Simulation summary

When 1T-TiTe2 (P-3m1) (on the lattice of ZrTe2) is calculated with PBE+D3(BJ), the mean distance to the closest neighbouring atom is 2.796 Å and the average distance from the Ti site to its 6 nearest neighbors is 2.796 Å.

We ran GGA-PBEsol on PdPtSn2 (Pmn21) (+1.5% shear strain between [010] and [100]) and found that its mean distance to the closest neighbouring atom is 2.659 Å, its shortest Pd–neighbor distance in the first coordination shell is 2.654 Å and its longest Pd bond length in the first coordination shell is 3.157 Å.

We ran GGA-PBEsol on monoclinic titanium orthosilicate (C2, #5) (+1.5% (001) biaxial strain, out-of-plane dimension fixed) and found that its mean distance to the closest neighbouring atom is 1.681 Å, its shortest Ti–neighbor distance in the first coordination shell is 1.816 Å and its longest Ti bond length in the first coordination shell is 1.820 Å.

When rhombohedral ordered Cd0.25Zn0.75S0.5Se0.5 (R3m, #160) (+2.4% (11-20) biaxial strain, out-of-plane dimension fixed) is calculated with r²SCAN, the mean distance to the closest neighbouring atom is 2.432 Å, the shortest S–neighbor distance in the first coordination shell is 2.365 Å and the longest S bond length in the first coordination shell is 2.542 Å.

We ran GGA-PBEsol on rhombohedral PtNiCu3 (R3m, #160) (+3% (0001) biaxial strain, out-of-plane dimension fixed) and found that its mean distance to the closest neighbouring atom is 2.538 Å, its shortest Pt–neighbor distance in the first coordination shell is 2.640 Å and its longest Pt bond length in the first coordination shell is 2.688 Å.

We ran GGA-PBEsol on Ru2Cu (Fm-3m) (on the lattice of Al2Cu) and found that its mean distance to the closest neighbouring atom is 2.481 Å and its average distance from the Ru site to its 4 nearest neighbors is 2.481 Å.

When monoclinic ordered Zr0.5Ti0.5Si (P2/m, #10) (in the unit cell of ZrTiGe2) is calculated with GGA-PBEsol, the mean distance to the closest neighbouring atom is 2.647 Å and the average distance from the Si site to its 12 nearest neighbors is 2.926 Å.

We ran GGA-PBE on monoclinic Pb2Ge2C (Cm, #8) (in the unit cell of Sn2Ge2C) and found that its mean distance to the closest neighbouring atom is 2.260 Å.

We ran GGA-PBE on Sr2BiTaO6 (Pmm2) (on the lattice of Ba2BiTaO6) and found that its mean distance to the closest neighbouring atom is 2.109 Å and its average distance from the Sr site to its 8 nearest neighbors is 2.848 Å.

When trigonal HfReS3Se (P3m1, #156) (in the unit cell of MoReS3Se) is calculated with PBE+D3(BJ), the mean distance to the closest neighbouring atom is 2.453 Å and the average distance from the Hf site to its 6 nearest neighbors is 2.548 Å.

When Ti5Ge3 (P63/mcm) (+2% biaxial strain in the (0001) plane, other dimensions held) is calculated with GGA-PBEsol, the mean distance to the closest neighbouring atom is 2.604 Å, the shortest Ge–neighbor distance in the first coordination shell is 2.613 Å and the longest Ge bond length in the first coordination shell is 3.087 Å.

When a nanosheet of Bi2Te2Se is calculated with GGA-PBE, the mean distance to the closest neighbouring atom is 3.045 Å, the distance between the outermost atomic planes is 7.442 Å, the cell parameter a is 4.348 Å and the average distance from the Se site to its 3 nearest neighbors is 2.906 Å.

We ran GGA-PBE on a nanosheet of MoSSe (under an in-plane biaxial strain of +2%) and found that its mean distance to the closest neighbouring atom is 2.473 Å, its distance between the outermost atomic planes is 3.189 Å, its shortest S–neighbor distance in the first coordination shell is 2.436 Å and its longest S bond length in the first coordination shell is 2.436 Å.

When monoclinic PtPdGeSi (P21/m, #11) (+1% (001) biaxial strain, out-of-plane dimension fixed) is calculated with GGA-PBE, the mean distance to the closest neighbouring atom is 2.477 Å, the shortest Ge–neighbor distance in the first coordination shell is 2.558 Å and the longest Ge bond length in the first coordination shell is 3.013 Å.

We ran GGA-PBE on trigonal HfZrTaO6 (P3m1, #156) (+1.12% [11-20]/[0001] shear strain) and found that its mean distance to the closest neighbouring atom is 2.174 Å, its shortest Hf–neighbor distance in the first coordination shell is 2.184 Å and its longest Hf bond length in the first coordination shell is 2.211 Å.

When a nanosheet of ordered GeS0.5Se0.5 (under an in-plane biaxial strain of +2%) is calculated with GGA-PBEsol, the mean distance to the closest neighbouring atom is 2.437 Å, the distance between the outermost atomic planes is 2.476 Å, the shortest Se–neighbor distance in the first coordination shell is 2.509 Å and the longest Se bond length in the first coordination shell is 2.655 Å.

When orthorhombic lead(II) titanate (Amm2, #38) (in the unit cell of PbZrO3) is calculated with GGA-PBE, the mean distance to the closest neighbouring atom is 1.977 Å and the average distance from the Ti site to its 6 nearest neighbors is 2.136 Å.

When CaMg2Bi2 (P-3m1) (+1% uniaxial strain along [1-100], other dimensions held) is calculated with GGA-PBEsol, the mean distance to the closest neighbouring atom is 2.996 Å, the shortest Mg–neighbor distance in the first coordination shell is 2.924 Å and the longest Mg bond length in the first coordination shell is 2.976 Å.

When orthorhombic RuNbO4 (Cmmm, #65) (in the unit cell of TaNbO4) is calculated with GGA-PBEsol, the mean distance to the closest neighbouring atom is 2.027 Å and the average distance from the Ru site to its 6 nearest neighbors is 2.048 Å.

We ran GGA-PBEsol on a nanosheet of Mo3S5Te (under an in-plane biaxial strain of +0.5%) and found that its mean distance to the closest neighbouring atom is 2.428 Å, its distance between the outermost atomic planes is 3.486 Å, its shortest Te–neighbor distance in the first coordination shell is 2.701 Å and its longest Te bond length in the first coordination shell is 2.701 Å.

We ran r²SCAN on monoclinic Al3P2As (Cm, #8) (in the unit cell of Ga3P2As) and found that its mean distance to the closest neighbouring atom is 2.375 Å and its average distance from the Al site to its 4 nearest neighbors is 2.392 Å.

We ran GGA-PBE on trigonal ordered HgSe0.5Te0.5 (P3m1, #156) (in the unit cell of Cd2SeTe) and found that its mean distance to the closest neighbouring atom is 2.736 Å and its average distance from the Hg site to its 4 nearest neighbors is 2.781 Å.

We ran GGA-PBE on Pt3Fe (Pm-3m) (on the lattice of Ni3Fe) and found that its mean distance to the closest neighbouring atom is 2.506 Å and its average distance from the Pt site to its 12 nearest neighbors is 2.506 Å.

When tetragonal YSc2InN4 (I4/mmm, #139) (in the unit cell of YSc2GaN4) is calculated with r²SCAN, the mean distance to the closest neighbouring atom is 2.207 Å and the average distance from the In site to its 6 nearest neighbors is 2.274 Å.

We ran PBE+D3(BJ) on trigonal titanium disulphide (P-3m1, #164) (+3% (0001) biaxial strain, out-of-plane dimension fixed) and found that its mean distance to the closest neighbouring atom is 2.433 Å, its shortest Ti–neighbor distance in the first coordination shell is 2.433 Å and its longest Ti bond length in the first coordination shell is 2.433 Å.

We ran GGA-PBEsol on orthorhombic ZnGePSb (I212121, #24) (in the unit cell of ZnSnPSb) and found that its mean distance to the closest neighbouring atom is 2.526 Å and its average distance from the Ge site to its 4 nearest neighbors is 2.581 Å.

We ran GGA-PBE on monoclinic PbSi2Ge3 (Cm, #8) (in the unit cell of SnSi2Ge3) and found that its mean distance to the closest neighbouring atom is 2.446 Å and its average distance from the Pb site to its 4 nearest neighbors is 2.667 Å.

When cubic CoTi2O4 (Fd-3m, #227) (in the unit cell of CoCr2O4) is calculated with r²SCAN, the mean distance to the closest neighbouring atom is 1.945 Å and the average distance from the Ti site to its 6 nearest neighbors is 2.018 Å.

When tetragonal bismuth(III) oxybromide (P4/nmm, #129) (in the unit cell of BiOCl) is calculated with PBE+D3(BJ), the mean distance to the closest neighbouring atom is 2.580 Å and the average distance from the Br site to its 18 nearest neighbors is 3.457 Å.

We ran GGA-PBE on chalcopyrite magnesium germanium diphosphide (in the unit cell of MgSiP2) and found that its mean distance to the closest neighbouring atom is 2.358 Å and its average distance from the Ge site to its 4 nearest neighbors is 2.311 Å.

We ran GGA-PBEsol on a sheet of Zr2P2ClBr (-1% biaxial strain in its plane) and found that its mean distance to the closest neighbouring atom is 2.618 Å, its distance between the outermost atomic planes is 7.452 Å, its shortest Br–neighbor distance in the first coordination shell is 2.844 Å and its longest Br bond length in the first coordination shell is 2.844 Å.

When orthorhombic HfSnO4 (Pmc21, #26) (in the unit cell of HfTiO4) is calculated with DFT-LDA, the mean distance to the closest neighbouring atom is 1.953 Å and the average distance from the Sn site to its 5 nearest neighbors is 2.003 Å.